Q: What does r²SCAN+U give for NpCd2MgO6 (No. 14)?
A: The depth of the opposite-spin VBM below the overall VBM is 0.02 eV and the CBM offset between the two spin channels is 0.08 eV.